## lithium americium tantalum oxide LiAm$_3$TaO$_6$ (space group R-3c, No. 167)
DFT-r2SCAN results
energy above hull (E$_{hull}$): 20 meV atom⁻¹
cohesion energy: 5.95 eV atom⁻¹
mass per unit volume: 11.14 g cm⁻³
E$_{form}$ (SOC): -2.887 eV atom⁻¹

## intermetallic CrIrGa$_2$ (space group Fm-3m, No. 225)
DFT-r2SCAN results
density of states at the Fermi level with spin-orbit coupling: 0.40 per eV per atom

## Pd5In2Ge (space group Pbam)
DFT-r2SCAN results
average volume per atom: 16 Å³ per atom

## intermetallic V$_{12}$GaAl$_3$ (space group Pmmm, No. 47)
DFT-r2SCAN results
electron occupation of the 3d subshell per vanadium atom: 4.0
DOS-weighted average of E − E$_F$ over occupied V 3d states: -1.45 eV
electron occupation of the 4s subshell per gallium atom: 1.2
DOS-weighted average of E − E$_F$ over occupied Ga 4s states: -7.26 eV
electron occupation of the 4p subshell per gallium atom: 2.8
DOS-weighted average of E − E$_F$ over occupied Ga 4p states: -2.81 eV

## Rb2UTe2Se (space group C2/m)
r2SCAN+rVV10 results
formation enthalpy: -1.3 eV atom⁻¹

## SrBi4S7 (space group Cm)
r2SCAN shifted to the HSE06 gap with spin–orbit coupling results
refractive index n for 589 nm light polarised at 43° to the c axis: 3.89
refractive index at 589 nm for light polarized at 30° to a: 3.97
b-axis refractive index at 589 nm: 4.40

## Cd$_2$SeS (space group P3m1, No. 156)
r2SCAN+rVV10 results
stiffness coefficient c$_{11}$: 78.7 GPa
stiffness coefficient c$_{12}$: 50.3 GPa
stiffness coefficient c$_{13}$: 43.5 GPa
stiffness coefficient c$_{33}$: 88.8 GPa
stiffness coefficient c$_{44}$: 12.7 GPa
stiffness coefficient c$_{14}$: -0.9 GPa

## La3Ag5Zn6 (space group Immm)
DFT-r2SCAN results
electron occupation of the 3d subshell per zinc atom: 10
DOS-weighted average of E − E$_F$ over occupied Zn 3d states: -7.46 eV